Calculated properties

We ran LDA on Ru₅Rh₃Co₄ (P3m1) and found that its N(E) within ~0.4 eV of EF is 1.081 states/eV per atom, its spin polarization ratio near the Fermi energy is -9.71 % and its maximum local spin moment is 1.703 μ_B.
We ran HSE06 on Ti₂VO₆ (1 0 0) (Pnnm) (9.3 Å thick film) (remark: doubtful: the run may have ended in a false, metastable or unconverged electronic or spin state) and found that its ionisation energy is 6.28 eV.
When a Ge dopant on an Al site (site 2 of 2) in Ga₄Al₄PAs₇ (R3) (1 out of 8) is calculated with r²SCAN, the maximum local spin moment is 0.103 μ_B.
We ran optB88-vdW on UWC₂ (Pnma) and found that its N(E) within ~0.4 eV of EF is 1.021 states/eV per atom.